Q: What does r²SCAN give for the (1-10) Co₄Sc₃Cr₂V₃O₁₆ surface (space group P2)?
A: The surface energy is 1.34 J/m2.

Q: What does r²SCAN give for the (001) surface of Na2CrO3 (space group Cc) (remark: may be polar)?
A: The surface energy is 0.66 J/m2.

Q: What does r2SCAN+rVV10 give for the (001) Th₃PaC₄ surface (space group P4/mmm)?
A: The surface energy is 1.13 J/m2.

Q: What does r2SCAN+rVV10 give for the (110) surface of Pb2Ta2O7 (space group Ima2)?
A: The surface energy is 1.04 J/m2.

Task: estimate the r2SCAN+rVV10 result for the (001) CsRh₄Ge₃ surface (space group P4/mmm).
Answer: surface energy 0.49 J/m2

Q: What does r²SCAN give for the (001) NbAgHg surface (space group Cmme)?
A: The surface energy is 0.43 J/m2.

Task: estimate the r²SCAN result for the (015) Zr₃TiWMnGe₃ surface (space group Immm).
Answer: surface energy 1.92 J/m2

Q: What does r²SCAN give for the (01-16) Ti₃Ga₂N₂ surface (space group P-3m1)?
A: The surface energy is 1.43 J/m2.

Q: What does GGA-PBEsol give for the (010) surface of MoRe2B (space group Cmcm)?
A: The surface energy is 3.20 J/m2.

Task: estimate the r²SCAN result for the (20-21) Hf₁₀Ga₇ surface (space group P-31m).
Answer: surface energy 1.88 J/m2

Q: What does r2SCAN+rVV10 give for the (110) Cs₂GeCl₄ surface (space group Fmm2)?
A: The surface energy is 0.20 J/m2.

Q: What does r2SCAN+rVV10 give for the (11-20) surface of NiAs-type BeTe (space group P63/mmc)?
A: The surface energy is 0.24 J/m2.